| formula | space group | system | functional | remark | result |
|---|---|---|---|---|---|
| CdTiWO6 | P312 | - | PBEsol | - | volume per atom 12.0 Å³ per atom |
| tetragonal ZrSb₂ | P4/nmm | - | vdW-DF-cx | - | D(E) averaged from about 0.2 eV below to about 0.2 eV above EF 0.407 states/eV per atom |
| δ-TaNO | - | +1.5% biaxial strain in the (001) plane | BEEF-vdW | - | strain energy Es 6.891 meV per atom; ⟨σ∥⟩ (tension positive) 5.543 GPa |
| tetragonal Co₃Ni₂Pt | P4/mmm | - | r2SCAN | - | volume per atom 11.7 Å³ per atom |
| cubic PdSe₂ | Pa3̄ | +1.5% biaxial strain in the (001) plane | PBEsol | doubtful: the k-mesh, or the interpolation on it, may be too coarse | d_min(Se–first shell) 2.451 angstrom |
| tetragonal AlScPAs | P4̄m2 | - | MGGAC | - | electron effective mass m* 0.53 m_0 |
| trigonal ordered Ta₀.₅Nb₀.₅Mo₂ | P3̄m1 | - | PET-OMat-S (machine-learned potential) | without LO-TO splitting | top zone-centre optical mode 249 cm^-1 |
| tetragonal La₃O₄At | P4/mmm | - | r2SCAN+D3(BJ)-ATM | - | static k value 16.7 |